We ran r²SCAN+U+rVV10 on CrAgTl2Br6 (P21/c) and found that its nearest neighbours (Cr–Br) is 2.53 Å, its nearest neighbours (Ag–Br) is 2.78 Å and its nearest neighbours (Tl–Br) is 3.29 Å. When Zn2BaRb2Se4 (C2/m) is calculated with r²SCAN+rVV10, the nearest neighbours (Zn–Se) is 2.39 Å, the nearest neighbours (Ba–Se) is 3.19 Å and the nearest neighbours (Rb–Se) is 3.46 Å. We ran r2SCAN on Sc4AsSeS2 (P2/m) and found that its nearest neighbours (Sc–S) is 2.58 Å, its nearest neighbours (Sc–As) is 2.68 Å and its nearest neighbours (Sc–Se) is 2.75 Å. We ran r2SCAN on TlPdS2O8 (P-1) and found that its nearest neighbours (S–O) is 1.46 Å, its nearest neighbours (Pd–O) is 2.02 Å and its nearest neighbours (Tl–O) is 2.95 Å. We ran r2SCAN on HgCu2SrBa2O6 (P4/mmm) and found that its nearest neighbours (Cu–O) is 1.95 Å, its nearest neighbours (Hg–O) is 1.98 Å, its nearest neighbours (Sr–O) is 2.60 Å and its nearest neighbours (Ba–O) is 2.71 Å. We ran r2SCAN on SnGa3Ni2La2 (Cmmm) and found that its nearest neighbours (Ni–Ga) is 2.41 Å, its nearest neighbours (Ni–Sn) is 2.55 Å and its nearest neighbours (La–Ga) is 3.27 Å. We ran r2SCAN on AgMg5 (P-62m) and found that its nearest neighbours (Mg–Mg) is 2.99 Å and its nearest neighbours (Mg–Ag) is 3.01 Å. We ran r²SCAN+rVV10 on Lu4CoCl5 (C2/m) and found that its nearest neighbours (Lu–Co) is 2.50 Å and its nearest neighbours (Lu–Cl) is 2.67 Å.